Computed values

DFT (r2SCAN) run on Ba3Fe3Si2NbO14 in P321, Ge substituting for Si, 1 in 4 (remark: not the ground state) finished: total spin magnetic moment of the cell = 30 Bohr magnetons, largest atomic spin magnetic moment = 3.867 Bohr magnetons